{"formula": "clean Si(111)-2×2 with adatoms", "case": "reaction BCl3(g) → BCl2* + Cl* (dissociative adsorption; BCl2 goes to the Si rest atom and Cl to the Si adatom) at an adatom and the nearest rest atom (bare Si and bare Si), 1.54 nm² cell", "xc": "r2SCAN+rVV10", "length of the new B-Si bond in the product [Å]": 2.02, "length of the new Cl-Si bond in the product [Å]": 2.07}